First-principles data

With HSE, we obtain for orthorhombic iron disulfide a computed band gap Eg of 2.18 eV.
With HSE, we obtain for Ga3AlN3As (P3m1) a mean atomic volume of 13.6 Å^3/atom.
Calculations on IrAu3 (Pm-3m) with HSE yield a computed band gap Eg of 0.00 eV.
Calculations on 9R-barium ruthenate (R-3m) (uniaxial [11-20] strain of -2.4%) with r²SCAN yield a ΔE vs. the undeformed cell of 3.907 meV per atom and a longitudinal stress in uniaxial tension (+) or compression (−) of -3.794 GPa.
With SCAN+rVV10, we obtain for BaZnOTe (P63mc) a formation energy per atom of -1.83 eV per atom.
Calculations on Zr2NiPb (P21/m) with HSE yield a lowest Γ-point phonon frequency excluding acoustic modes (imaginary reported as negative) of 42.03 1/cm.
With HSE06+BSE, we obtain for La4Sc2O9 (P3m1) a n(589 nm) with excitonic effects of 2.234.
With GGA-PBEsol, we obtain for YCuNiB2C (I-4m2) an average DOS within approximately ±0.2 eV of the Fermi level of 0.480 states/eV per atom, a GH of 79.00 GPa, a polycrystalline Young's modulus (Hill) of 207.0 GPa, an elastic modulus C11 of 276.8 GPa, an elastic modulus C12 of 154.8 GPa and an elastic modulus C13 of 118.4 GPa.
With HISS, we obtain for V2IrC (R-3m) an average DOS within approximately ±0.2 eV of the Fermi level of 0.490 states/eV per atom and a mean carrier speed at the Fermi energy of 4.390 10⁵ m/s.
Calculations on ordered Sc0.5In0.5N (R3m) with MACE-MPA-0 (machine-learned potential) yield a lowest Γ-point phonon frequency excluding acoustic modes (imaginary reported as negative) of 65.69 1/cm.
With HSE, we obtain for TaRuNiCu (Pmmm) ((001)-plane biaxial strain: -2.4%) (remark: without LO-TO splitting) a maximum zone-center phonon frequency (no LO-TO splitting) of 262 1/cm.
With PET-OMAD-S (machine-learned potential), we obtain for In3GaAlAs5 (Imm2) a lowest Γ-point phonon frequency excluding acoustic modes (imaginary reported as negative) of 43.96 1/cm, a κl,avg (300 K) of 11.35 W m-1 K-1 and a mean κ_lat of the monoisotopic crystal at T = 300 K of 11.37 W m-1 K-1.
Calculations on Pb3SnO6 (R-3) with r²SCAN+rVV10 yield a formation energy per atom of -1.37 eV per atom.
With HSE, we obtain for potassium bismuth tungstate (I-4) (in the unit cell of AgBiW2O8) a computed band gap Eg of 4.18 eV.
With PBEsol on HSE06 bands with spin–orbit coupling, we obtain for Mg2AsH (R-3m) a mean mobility of electrons over crystal directions at 300 K of 105.7 cm² V⁻¹ s⁻¹, a μe in the basal plane at 300 K of 110.5 cm² V⁻¹ s⁻¹, a mobility of electrons parallel to the c axis at T = 300 K of 96.00 cm² V⁻¹ s⁻¹, a hole mobility μh at 300 K (averaged over directions) of 56.75 cm² V⁻¹ s⁻¹, a hole drift mobility μp (⊥ c, T = 300 K) of 85.08 cm² V⁻¹ s⁻¹ and a hole mobility μh along [001] at 300 K of 0.095 cm² V⁻¹ s⁻¹.
Calculations on CaThI4Br2 (C2) with r²SCAN+D3(BJ) yield a mean atomic volume of 41.9 Å^3/atom.